Q: What does r²SCAN on r²SCAN+rVV10 geometries give for a Hf atom (in C4H11HfN2; bonded to 2 N and C, and to 2 O of the surface) of the adsorbed product of the step O-Hf(NMe2)3* → O-Hf(NMe2)(NMeCH2)* + HNMe2 (earlier: Hf(NMe2)4 binds at O-H and loses NMe2 as HNMe2) on hydroxylated monoclinic HfO2(-111), with 2.3 terminal OH and 2.3 bridging OH per nm² (coverage 0.76 per nm²) (remark: the product may have lower forms)?
A: The ground-state QTAIM charge of Hf is 2.28 e, the Bader charge of Hf with the core hole (hole charge included) is 2.29 e and the increase in the adsorbate's Bader electron population with the core hole (an overestimate of the charge transfer) is 0.43.

Q: What does DFT (r2SCAN) give for a defect pair of O-site F and Hf-site Si (FO–SiHf) in ordered Hf<sub>0.5</sub>Zr<sub>0.5</sub>O<sub>2</sub> (space group Pc) (polar orthorhombic phase, Hf and Zr in alternate (001) planes, charge -1, on the O site with 2 Hf at 2.13 to 2.25 Å and 2 Zr at 2.13 to 2.26 Å, atom: Hf with 6 O at 2.06 to 2.20 Å and 1 F at 2.10 Å, 2.1 Å from the defect)?
A: The Hf Bader charge q (ground state) is 2.66 e and the change in Hf Bader charge relative to the perfect crystal is 0.00 e.

Task: estimate the r²SCAN on r²SCAN+rVV10 geometries result for a Hf atom (in Cl2HHf; bonded to H and 2 Cl, and to 2 O of the surface) of the adsorbed product of the step O-HfCl3* + H2 → O-HfHCl2* + HCl (earlier: HfCl4 binds at O-H and loses Cl as HCl) on α-cristobalite SiO<sub>2</sub>(101) slab with single (Q3) silanols at a coverage of 4.9 nm⁻² (coverage 0.61 × 10¹⁴ cm⁻²) (remark: the product may have lower forms).
Answer: ground-state QTAIM charge of Hf 2.39 e, Bader charge of Hf with the core hole (hole charge included) 2.42 e and increase in the adsorbate's Bader electron population with the core hole (an overestimate of the charge transfer) 0.31